DFT results

We ran DD-r2SCAN on substitutional niobium on the silicon site in beta-silicon nitride (net spin moment: 0 μB for charge +1, 1 μB for charge 0) (remark: such barriers missed their lab check, and real ones can be far lower) and found that its classical capture barrier from the configuration-coordinate curves (hole capture at charge 0) is 1.84 eV and its Marcus capture barrier (hole capture at charge 0) is 1.69 eV.
When Ir on Hf's site in monoclinic HfO2 (P21/c) (net spin 1 μB at charge -4 and 0 μB at charge -5, in a metastable form at charge -5) is calculated with HISS (remark: one charge is never the lowest (negative U); an unsure charge correction; such barriers missed their lab check, and real ones can be far lower), the classical capture barrier from the configuration-coordinate curves (electron capture at charge -4) is 0.14 eV and the Marcus capture barrier (electron capture at charge -4) is 0.14 eV.